Computed values

beta-Ga<sub>2</sub>O<sub>3</sub> (space group C2/m, No. 12), complex of a substitutional Fe impurity at the Ga site and a substitutional Si impurity at the Ga site, charge +1, spin 5/2, on the Ga site with 4 O at a mean 1.84 Å and the Ga site with 6 O at a mean 2.00 Å, about Cs symmetry, nucleus: Fe with 6 O at 1.95 to 2.12 Å, part of the defect and with the most spin
functional: HSE06
remark: transition-metal guests' couplings missed their lab check; the orbital term is left out, and may be large
A<sub>iso</sub>(⁵⁷Fe): -20.8 MHz
axial component T of the ⁵⁷Fe hyperfine tensor (A∥ = a<sub>iso</sub> + 2T): -0.07 MHz

InGaZnO<sub>4</sub> in a low-density amorphous state at 5.24 g/cm³, In atom (bonded to 5 O; to 4 O without the defect; 3.56 Å from the defect) at interstitial H (charge +1; as a hydroxyl; nearest metals Ga at 2.4 Å, Ga at 2.6 Å, In at 2.8 Å, In at 3.1 Å and Zn at 3.3 Å)
functional: r2SCAN
remark: such values missed their lab check, which had only other elements; a learned potential made the glass; includes a lasting rearrangement of the glass
C_Q(¹¹⁵In): 373 MHz
quadrupolar asymmetry: 0.67

α-Al<sub>2</sub>O<sub>3</sub> (space group R-3c, No. 167), complex of a substitutional Ge impurity at the Al site and a substitutional Mg impurity at the Al site, charge -1, spin 1/2, about C3 symmetry, nucleus: Al with 6 O at 1.84 to 1.99 Å, 3.5 Å from the atom with the most spin, mean of 3 alike
functional: PBEsol on HSE06 geometries
remark: this charge is never the stable one; the isotropic part lacks core polarization
²⁷Al isotropic hyperfine coupling constant: 9.08 MHz
b(²⁷Al) = (A<sub>∥</sub> − A<sub>iso</sub>)/2: 0.62 MHz

hydroxylated monoclinic HfO2(-111), with 2.3 terminal OH and 2.3 bridging OH per nm², reaction O-H* + HfCl4 → O-HfCl3* + HCl (first ligand exchange), 1.31 nm² cell
functional: transition-state theory on HSE06-D3(BJ)//r2SCAN+rVV10
remark: r2SCAN+rVV10 missed its lab check on barriers; other bonds change too
log₁₀ of the first-order rate constant for reaction from the adsorbed state, in s⁻¹, at 100 °C: -0.9
log₁₀ of the first-order rate constant for reaction from the adsorbed state, in s⁻¹, at 200 °C: 2.0
log₁₀ of the first-order rate constant for reaction from the adsorbed state, in s⁻¹, at 300 °C: 3.9
log₁₀ of the first-order rate constant for reaction from the adsorbed state, in s⁻¹, at 400 °C: 5.2

2H-WSe2 (P63/mmc) with S on 6.25% of the Se sites (2.0×10²¹ cm⁻³), bulk layered crystal, periodic array of neutral dopants, at the undoped r2SCAN+rVV10 lattice, no spin-orbit coupling
functional: r2SCAN on r2SCAN+rVV10 geometries
remark: not checked against measurements
rms electron–defect scattering matrix element of the dopant multiplied by supercell volume Ω, for q = 1.10 Å⁻¹ at 0.03 eV from the conduction band edge: 3 eV Å³

NbN (space group P-6m2, No. 187), Li diffusing by the vacancy mechanism, on Nb's site, paired with a vacancy of Nb, rich limits set by the pure elements or spontaneous vacancies, ignoring other compounds
functional: optB86b-vdW on r2SCAN geometries
remark: the same calculation in r2SCAN missed its lab check; diffusion in real samples may be far faster
activation energy of diffusion with equilibrium vacancies, Nb-rich: 5.35 eV
activation energy of diffusion with equilibrium vacancies, N-rich: 2.68 eV

oxygen vacancy in 4:2:3 amorphous In-Ga-Zn oxide (In:Ga:Zn cation ratio), 168-atom sample no. 1
functional: HISS + transition-state theory with r2SCAN prefactors
remark: a learned potential made the glass; not checked against measurements
log10 diffusion coefficient (cm²/s) of the defect with charge +2 at T = 100 °C: -24.7
log10 diffusion coefficient (cm²/s) of the defect with charge +2 at T = 200 °C: -19.5
log10 diffusion coefficient (cm²/s) of the defect with charge +2 at T = 300 °C: -16.1
log10 diffusion coefficient (cm²/s) of the defect with charge +2 at T = 400 °C: -13.7

rutile GeO<sub>2</sub>, complex of a substitutional As impurity at the Ge site and a substitutional N impurity at the O site, charge +1, spin 1/2, about Cs symmetry, nucleus: As with 5 O at 1.81 to 1.86 Å and 1 N at 1.88 Å, part of the defect, 1.88 Å from the atom with the most spin
functional: PBEsol on HSE06 geometries
remark: the isotropic part lacks core polarization; in a test radical the isotropic part was over 25% off the all-electron value
Fermi contact hyperfine constant of ⁷⁵As: -94.1 MHz
⁷⁵As anisotropic hyperfine constant b (A∥ = a + 2b): -2.92 MHz

HfF<sub>4</sub>(100), ligand transfer F* + Ga(CH3)3 → CH3* + GaF(CH3)2, which hands CH3 to a top Hf atom (originally bonded to 6 F), 1.52 nm² cell
functional: HSE06-D3(BJ)//r2SCAN+rVV10
remark: not checked against measurements
energy of the most stable bound configuration located relative to reactants at infinite separation: -1.20 eV
energy change from the most tightly bound state found to the separated products: 2.11 eV

otherwise clean GaAs(001)-c(4×4)α, reaction C2H5* + H* → C2H6(g) (recombinative desorption) at the two atoms of one dimer (Ga-C2H5 and As-H), the dimer is the middle one of its block, 1.28 nm² cell
functional: transition-state theory on rev-vdW-DF2//r2SCAN+rVV10
remark: r2SCAN+rVV10 missed its lab check on barriers; the surface rearranged as it relaxed
log k (base 10, s⁻¹), 400 °C: 3.3
log k (base 10, s⁻¹), 550 °C: 5.0
log k (base 10, s⁻¹), 700 °C: 6.3

silanol-terminated SiO<sub>2</sub> (α-cristobalite, (101) face) with 4.9 single ≡Si–OH sites per nm², O atom (in CH5O3Si; bonded to O and Si) of the adsorbed product of the step O-SiH2Me* + O3 → O-SiHMe(OOOH)* (earlier: SiH3Me binds at O-H and loses H as H2), coverage 0.61 per nm²
functional: PBEsol ΔSCF on r2SCAN+rVV10 geometries
remark: not checked against measurements; the product may have lower forms
chemical shift ΔE<sub>b</sub> of the oxygen 1s binding energy relative to oxygen bonded to oxygen in O<sub>3</sub> vapour: -3.19 eV

hexagonal La<sub>2</sub>O<sub>3</sub> (space group P-3m1, No. 164), complex of a substitutional F impurity at the O site and a substitutional Zr impurity at the La site, charge +1, spin 1/2, on the O site with 6 La at a mean 2.73 Å, about C1 symmetry, nucleus: O with 1 Zr at 2.16 Å and 3 La at 2.49 to 2.64 Å, 2.16 Å from the atom with the most spin
functional: HSE06
isotropic ¹⁷O hyperfine constant A<sub>iso</sub>: -14.5 MHz
axial component of the ¹⁷O hyperfine tensor, (A∥ − A<sub>iso</sub>)/2: -1.78 MHz
nuclear quadrupole coupling constant of ¹⁷O: -0.69 MHz
η<sub>EFG</sub>: 0.54
Voronoi spin population of the atom: 0.020 electrons
s-projected spin magnetization within the atom's PAW sphere: 0.002 electrons

clean CoSi<sub>2</sub>(111) with the surface stacking sequence Si/Co/Si, Si atom (bonded to 3 H and N) of intact adsorbed SiH3(NMe2), coverage 0.91 per nm²
functional: r2SCAN on r2SCAN+rVV10 geometries
remark: at best metastable, as a reacted form is lower
ground-state QTAIM charge of Si: 2.69 e
final-state Bader charge of Si, including the core-hole charge: 1.81 e
number of electrons gained by the adsorbate on core-hole formation from Bader analysis, which overestimates the charge transfer: 0.50

vitreous GeS<sub>2</sub>, reaction S-S + HCl → S-Cl + H-S of one molecule with one S-S bond, at one 2.06 Å bond picked for a low product, with the attacked S bonded to 1 S and 1 Ge, and the leaving S to 1 S and 1 Ge at an angle of 114° to the bond
functional: rev-vdW-DF2 on r2SCAN+rVV10 geometries
remark: not checked against measurements; a learned potential made the glass
reactant complex energy with respect to the isolated molecule and the empty glass: -0.47 eV

amorphous mixed oxide of indium, gallium and zinc in the atomic proportions 5:1:6, H atom (of a hydroxyl; nearest O at 0.973 and 1.93 Å; its O has In at 2.26 Å (which has 6 O), In at 2.37 Å (6 O), In at 2.39 Å (5 O)) at interstitial H (charge -1; as a hydroxyl; nearest metals Zn at 2.6 Å, In at 2.7 Å, Ga at 2.8 Å, In at 2.9 Å and In at 2.9 Å)
functional: LAK on r2SCAN geometries
remark: such values missed their lab check, which had only other elements; a learned potential made the glass; it may ionize in a larger cell; metals trap two of the electrons, and in HSE06 such forms are almost never as stable as charge +1
²H quadrupole coupling constant C_Q: 0.272 MHz
quadrupolar asymmetry: 0.01

reaction 6 Al(C2H5)3(g) + 1/2 [ScCl3]2(g) → Al3Sc(s) + 3 Al(C2H5)2Cl(g) + 12 C2H4(g) + 6 H2(g)
functional: rev-vdW-DF2
remark: this method missed its lab check, putting depositions too far uphill
reaction Gibbs energy at 200 °C with all gaseous species at partial pressures of 1 bar: -0.01 eV